gaseous MnMe(CO) (name: carbonyl(methyl)manganese) was studied in ωB97M-V//ωB97X-D3(BJ) (remark: spin-contaminated), where its Mn-centred 4s character of the orbital holding the additional electron in the structurally relaxed anion equals 47 %, its Mn-centred 3d character of the orbital holding the additional electron in the structurally relaxed anion equals 43 %, its portion of the geometry-optimised anion's extra-electron orbital falling outside the shells occupied in the free atoms equals 7 % and its excess-electron orbital RMS radius (optimised anion) equals 2.1 Å.

gaseous Mn(OAc) (name: (acetato)manganese) was studied in ωB97M-V//ωB97X-D3(BJ), where its Mn-centred 4s character of the orbital holding the additional electron in the structurally relaxed anion equals 79 %, its Mn-centred 3d character of the orbital holding the additional electron in the structurally relaxed anion equals 5 %, its O-centred 2p character of the orbital holding the additional electron in the structurally relaxed anion equals 4 %, its portion of the geometry-optimised anion's extra-electron orbital falling outside the shells occupied in the free atoms equals 11 % and its excess-electron orbital RMS radius (optimised anion) equals 2.3 Å.

Within ωB97M-V//ωB97X-D3(BJ), gaseous Mn(MeCp) (name: (methylcyclopentadienyl)manganese) is found to have a Mn-centred 4s character of the orbital holding the additional electron in the structurally relaxed anion of 87 %, a portion of the geometry-optimised anion's extra-electron orbital falling outside the shells occupied in the free atoms of 9 % and an excess-electron orbital RMS radius (optimised anion) of 2.3 Å.

Within ωB97M-V//ωB97X-D3(BJ), gaseous MnCp(NH2) (name: amido(cyclopentadienyl)manganese) is found to have a Mn-centred 4s character of the orbital holding the additional electron in the structurally relaxed anion of 50 %, a Mn-centred 3d character of the orbital holding the additional electron in the structurally relaxed anion of 29 %, a portion of the geometry-optimised anion's extra-electron orbital falling outside the shells occupied in the free atoms of 18 % and an excess-electron orbital RMS radius (optimised anion) of 2.5 Å.

Within ωB97M-V//ωB97X-D3(BJ), gaseous MnCp (name: (cyclopentadienyl)manganese) is found to have a Mn-centred 4s character of the orbital holding the additional electron in the structurally relaxed anion of 87 %, a portion of the geometry-optimised anion's extra-electron orbital falling outside the shells occupied in the free atoms of 9 % and an excess-electron orbital RMS radius (optimised anion) of 2.3 Å.